Q: What does transition-state theory on RPBE with r2SCAN+rVV10's prefactor give for a single W atom adsorbed on the Cu(100) surface at a biaxial tensile strain of 3% (remark: not checked against measurements; the adatom is metastable, as it's lower once it enters or rearranges the surface; functionals disagree on its spin; the prefactor is assumed, and may be tenfold off)?
A: The exchange rate per path with a surface atom at 25 °C is 1.2e+09 s⁻¹, the exchange rate per path with a surface atom at 100 °C is 5.3e+09 s⁻¹, the exchange rate per path with a surface atom at 250 °C is 3e+10 s⁻¹ and the exchange rate per path with a surface atom at 400 °C is 7.9e+10 s⁻¹.